HfZr3S2Se4Te2, atomically thin sheet | optB88-vdW (remark: doubtful: it includes the strain energy of another functional's geometry) | alloy formation energy referenced to the corresponding Hf2SSe2Te and Zr2SSe2Te sheets: -1.350 meV per atom
HfZrSSe2Te, atomically thin sheet | rev-vdW-DF2 | alloy formation energy referenced to the corresponding Hf2SSe2Te and Zr2SSe2Te sheets: 0.116 meV per atom